AlGa7As8 (F-43m), Ir substituting for Al (Ir_Al), ordered phase of the alloy
functional: r2SCAN with HSE06 band edges
remark: a charge may not be stable
most positive stable charge state: 2 e
lowest thermodynamically stable charge state: -2 e

surface reaction Si3H8(ad) → SiH3SiH2(ad) + SiH3(ad) on Si-terminated NbSi2(10-12) after deposition of 13.7 Si atoms/nm², periodic surface cell of 1.53 square nanometres
functional: optB88-vdW//rev-vdW-DF2
remark: the same calculation in rev-vdW-DF2 missed its lab check on clean surfaces' barriers; the layer has a lower arrangement that the search missed
activation barrier relative to the adsorbed reactant: 0.94 eV
activation energy of the reverse reaction from the separately adsorbed products: 2.06 eV
transition-state energy referenced to the vapour-phase reactant: 0.23 eV

amorphous Ga-Zn oxide (Ga:Zn = 5:1), O atom (bonded to 3 Ga at 1.87 to 2.02 Å), defect-free, quenched sample 8
functional: r2SCAN with semicore states
remark: such values missed their lab check; a learned potential made the glass
oxygen-17 quadrupolar coupling C_Q: 6.42 MHz

CH3 adsorbed on Al-terminated Al3Ti(110) precovered with 17.9 Ti per nm², 1.4 nm² cell
functional: rev-vdW-DF2
remark: this method missed its lab check on clean surfaces; the program warned about an electronic state
adsorption energy, with more negative values meaning stronger binding: -3.07 eV
change in adsorbate binding energy from the clean surface (positive = weakened, negative = strengthened): -1.13 eV

reactant adduct in the vapor-phase ligand-exchange step IrCl3 + SiH(CH3)3 → IrHCl2 + SiCl(CH3)3, triplet state
functional: ωB97X-D3(BJ)
Si–Cl separation for the bond created by the reaction: 3.18 angstrom
Mayer bond order of the Si–Cl bond formed in the reaction: 0.08

beta-gallium oxide (C2/m), Be substituting for Ga adjacent to Al substituting for Ga (Be_Ga–Al_Ga), charge 0, spin 1/2, on the Ga site with 4 O at a mean 1.84 Å and the Ga site with 6 O at a mean 2.00 Å, about C1 symmetry, nucleus: Ga with 6 O at 1.92 to 2.08 Å, 2.08 Å from the atom with the most spin, the higher in isotropic coupling's size of 2 such
functional: DD-PBE0 on HSE06 geometries
⁶⁹Ga quadrupole coupling constant: 19.5 MHz
integrated spin magnetization in the atom's Voronoi volume: -0.007 electrons

first transition state in the aqueous oxidation of the Si-H bond of SiH(SiH3)2-H (a cluster model of silicon) by H2O2, 1 further explicit water, etchant at 1 mol/L, multistep oxidation; at this point: Si-O forms
functional: B3LYP-D4/C-PCM
interatomic distance r(Si-H) for the bond to the departing group: 1.531 angstrom
unsigned wavenumber of the imaginary mode: 88 1/cm
d(Si–O) of the forming bond: 2.304 angstrom
attack angle relative to the bond to the leaving group: 175 deg

hydroxylated monoclinic HfO2(-111), with 2.3 terminal OH and 2.3 bridging OH per nm², band of the Hf-Cl stretch of Cl bonded to Hf (2 modes per cell) at the reacting site after the step O-HfCl3* + H2O → O-HfCl2(OH)* + HCl (earlier: HfCl4 binds at O-H and loses Cl as HCl), 1.3 nm² cell
functional: GGA-PBEsol
remark: not checked against measurements; the product may have lower forms; less sure, as it couples to atoms that were held; rough, from few k-points
total in-plane IR intensity per cell (both components added): 29 km/mol

the second transition state in the aqueous cleavage of the Si-Si bond of SiHF2-SiH3 (a cluster model of silicon) by NH2O⁻, 3 further explicit waters, etchant at 1 mol/L, associative path; at this point: Si-O forms
functional: ωB97M-V/SMD//B3LYP-D4
Si(central)–Si(leaving) Wiberg index: 0.83
IAO-derived charge of the silicon center: 1.34 e
IAO partial charge of the leaving silicon atom: 0.23 e
Wiberg index of the developing Si···O bond: 0.22

F-terminated amorphous SiO2 (4.1 F nm⁻²), Mo atom (bonded to 4 N) of intact adsorbed Mo(NtBu)2(NMe2)2, surface concentration Γ = 0.69 nm⁻²
functional: HSE06 ΔSCF on r2SCAN+rVV10 geometries
remark: not checked against measurements; one small patch, and a learned potential made the glass; the surface is metastable, as it has a lower form; less sure for a transition metal in a compound
core-level Mo 3d5/2 binding-energy shift (relative to Mo bonded to 4 N in gaseous Mo(NtBu)2(NMe2)2): 1.07 eV

oxygen vacancy (V_O) close to the interface of ZnO(11-20) with amorphous Al2O3, a-Al2O3, distance to interface 1: 3.1 Å, site coordination: 4 Al, E_F = E_VBM(ZnO), reference: O2 molecule
functional: HISS
remark: one site in one model; a lower structure may be missing; not checked against measurements
formation energy for a defect charge of +2: -2.82 eV

the reaction CHCCHCC* → CHCCHC* + C* on Ir(100)
functional: rev-vdW-DF2
carbon–carbon distance in the transition structure (bond being broken): 1.80 angstrom
transition-state imaginary-mode wavenumber with immobile slab atoms, sign dropped: 459 1/cm
net Bader charge of the adsorbate at the transition state: -1.01 e
ZPE correction to the forward barrier: -0.09 eV

hydroxylated α-Al2O3(0001) with 15.3 bridging OH per nm², reaction O-H* + (O)2TaCl3* → (O)3TaCl2* + HCl (later ligand exchange; following O-H* + TaCl5 → O-TaCl4* + HCl and then O-H* + O-TaCl4* → (O)2TaCl3* + HCl; the grafted Ta is bonded to two O and one OH of the surface), computational cell spanning 1.37 nm^2
functional: r2SCAN+rVV10
vacuum-aligned highest occupied eigenvalue of the initial slab: -6.95 eV
position of the initial slab's lowest empty electronic state relative to E_vac: -3.16 eV
slab HOMO energy vs. vacuum after reaction (any gas-phase product removed): -6.91 eV
vacuum-aligned lowest empty level of the slab after reaction and purge of any gaseous product: -2.76 eV

reaction of the OH⁻ anion with Sn(OH)F2–OSn(OH)3 (model compound for SnO2) that cleaves the Sn–O linkage in water, reactants plus 3 explicit H2O, etchant conc. 1 M, hydrolysis route
functional: LC-ωPBE-D3(BJ)/SMD//B3LYP-D4
remark: this method missed its lab check; the change with temperature is unreliable; the metal has fewer neighbors than in many solids, so may react far more easily than its film; the metal may hold too few waters; ωB97M-V's barriers on metals are below measured ones; forms with a further bridge, which can be much lower, were left out
base-10 logarithm of the per-bond Eyring rate in s⁻¹ at 80 °C and an etchant concentration of 1 mol L⁻¹: 4.5

the aqueous cleavage of the Ge-O bond of Ge(OH)3-OGe(OH)3 (a cluster model of GeO2) by OH⁻, 6 further explicit waters, etchant at 1 mol/L, associative path
functional: ωB97M-V/C-PCM//B3LYP-D4
remark: this method missed its lab check
Gibbs energy change ΔG for forming the prereaction complex from the separated reactants at 25 °C: -23.6 kJ/mol
G(TS1) − G(separated reactants) for Ge–O bond formation with H transfer at 25 °C: -20.4 kJ/mol
free energy ΔG of the reaction intermediate referenced to infinitely separated reactants (adduct, 25 °C): -38.9 kJ/mol
Gibbs energy of the Ge–O cleavage transition state (TS2) at 25 °C measured from the reactants at infinite separation: -17.3 kJ/mol
product-complex free energy at 25 °C, referenced to the free reactants: -24.8 kJ/mol

protonolysis reaction Al(CH3)2I(g) + HI(g) → Al(CH3)I2(g) + CH4(g)
functional: r2SCAN-D4//ωB97X-D3(BJ)
remark: the same calculation in ωB97M-V missed its lab check on activation energies
enthalpy of the singlet transition state relative to the separated reactants at 298 K: -5.6 kJ/mol

amorphous indium-gallium oxide (1:1 In:Ga), O atom (neighbours In at 2.06 Å (which has 5 O), In at 2.10 Å (5 O), In at 2.17 Å (5 O); 2.94 Å from the defect) at interstitial H (charge -1; as H on metal; nearest metals In at 1.8 Å, In at 2.0 Å, Ga at 3.1 Å, Ga at 3.5 Å and Ga at 3.7 Å)
functional: r2SCAN ΔSCF
remark: not checked against measurements; a learned potential made the glass; usually not the lowest form at this charge; without the cell's charged background, about 0.2 eV higher per unit of positive charge
ΔBE(O 1s) relative to the O mean in the defect-free film: -0.24 eV

β-Si3N4(10-10) (NH2: 4.5 nm⁻², NH: 4.5 nm⁻²), etch step (*N)SiF3 + HF(g) + H2O(g) → *NH + H2O(g) + SiF4(g) (HF breaking the last Si-N back bond, with H2O as the proton's relay; once the site has reacted with 2 HF; the site also has a dative bond to *NH2), lateral cell size: 1.32 nm²
functional: r2SCAN+rVV10
remark: not checked against measurements
total adsorption energy of the two co-adsorbed reactants (negative for exothermic adsorption): -1.57 eV
ΣE(isolated products) − ΣE(isolated reactants): -0.40 eV
reaction energy from separated reactants to adsorbed products: -2.00 eV
desorption energy E_des of both gas-phase products: 1.60 eV

Sc/Mo co-substituted HfO2 (monoclinic, P21/c) with cation fractions of 12.5% and 6.25%, respectively, zero external stress, random alloy modelled by one Hf26Sc4Mo2O64 SQS
functional: HSE
remark: not checked against measurements
computed electronic band gap (counting any defect levels): 3.07 eV

formation of [Sn(C6H4O2)(OH)4]²⁻ and 2 H2O from [Sn(OH)6]²⁻ and C6H6O2 in aqueous solution, ligand, in any protonation state: catecholate
functional: ωB97M-V/SMD//B3LYP-D4 with 12 explicit outer waters
remark: not checked against measurements, and ωB97M-V/SMD's mean absolute error on binding constants is 2.5 log units
decadic logarithm of K_eq at 25 °C: 9.6
Δ_rG° at 25 °C: -54.8 kJ/mol

NiCl adsorbed on Ni-terminated δ-Ni2Si(100) (axes b < a < c) precovered with 5.7 Cl per nm², 1.05 nm² cell
functional: rev-vdW-DF2
remark: an adsorbed state may be short-lived
Bader charge on the adsorbate (net): -0.32 e
Δφ on adsorption: 0.05 eV
highest unscaled harmonic adsorbate frequency ω_max: 300 1/cm

HfZrO4 (HZO) (Pc), Sc substituting for Hf adjacent to Sc substituting for Hf (Sc_Hf–Sc_Hf), polar orthorhombic phase, Hf and Zr in alternate (001) planes, charge -1, spin 1/2, about C1 symmetry, nucleus: O with 1 Hf at 2.02 Å, 1 Zr at 2.12 Å and 1 Sc at 2.16 Å, 2.68 Å from the atom with the most spin
functional: HSE
remark: this charge is never the stable one
¹⁷O isotropic hyperfine coupling constant: -6.27 MHz
anisotropic ¹⁷O hyperfine coupling constant b (A∥ = a + 2b): -6.75 MHz
integrated spin magnetization in the atom's Voronoi volume: 0.037 electrons
site-projected net spin of s character (PAW sphere): 0.001 electrons
spin-up minus spin-down p occupation in the atom's PAW sphere: 0.034 electrons

cubic calcium fluoride, Ag at an interstitial site (Ag_i)
functional: r2SCAN with HSE06 band edges
remark: a lower state may be missing; the guest may have taken a host atom's site; such peaks were too low in GaN
vertical emission energy for radiative hole capture by the -1 state: 5.22 eV

aqueous-phase reaction of OH⁻ with Si(SiH3)F2-SiH3 (Si cluster model) that breaks the Si-Si bond, 1 further explicit water, etchant at 1 mol/L, associative path
functional: B3LYP-D4/C-PCM
remark: this method missed its lab check; with so few waters the barrier may be far off
free energy rise between the two structures that determine the ωB97M-V barrier (25 °C): 48.3 kJ/mol